First-principles data

K2PtI4 (P4/mmm)
functional: GGA-PBEsol
me*: 0.55 m0

hexagonal Ir2 Rh1 Y3 Zn3 (No. 189)
functional: GGA-PBEsol
stiffness matrix element C33: 150.9 GPa
stiffness matrix element C44: 57.42 GPa
isotropic Poisson ratio (VRH): 0.351

Co2AlSi2 (P-3m1), Au substituting for Al, 1 in 6
functional: N12-SX
average DOS within approximately ±0.4 eV of the Fermi level: 0.227 states/eV per atom

A15 Nb3Si (No. 223), Pt_{Nb} center, sublattice concentration 1/24
functional: r²SCAN
length of lattice vector a: 5.087 Å
average distance from the dopant site to its 14 nearest neighbors: 2.973 Å
ΔV_atom/V_atom: -0.641 %

(11-20) trigonal Cu5 Ni1 surface (No. 164), 5.0 Å thick
functional: GGA-PBEsol
theoretical bandgap energy: 0.00 eV

tetragonal Hf1 N6 Nb1 Ti4 (No. 99), Ti_{Nb} (q = 0) center, 48-atom supercell, referenced to the pure elements
functional: GGA-PBEsol
remark: doubtful
formation enthalpy: -1.54 eV

cubic Hf1 Pd3 (No. 221), V_{Pd} (q = 0) center, 32-atom cell, Hf-rich growth conditions
functional: MS-PBEl
remark: doubtful: it includes the strain energy of another functional's geometry
formation enthalpy: 1.35 eV

monoclinic Ge1 O10 Si1 Sn2 Zn2 (No. 5)
functional: LDA
remark: doubtful
hole eff. mass (directional harmonic avg.): 2.140 m0